* Sc2FeSi2 (space group C2/m): r²SCAN magnetization M 0.0 Bohr magnetons per atom
* Ga4BiSb3 (space group P-43m): GGA-PBEsol ΔE_f -0.1 eV per atom